Calculated properties

| compound | space group | case | method | result |
|---|---|---|---|---|
| AuN2Se | P-1 | - | HSE06+D3(BJ) | directional harmonic mean hole mass ⟨1/mh*⟩⁻¹ 1.748 m_e |
| Mg1 O8 Ta2 Zr1 | No. 3 | Mg_Ta^{×} (site 2 of 2), 24-atom cell | r²SCAN | average displacement of first-nearest-neighbor atoms away from the defect site 0.086 Å; largest displacement magnitude among host-lattice atoms 0.158 Å |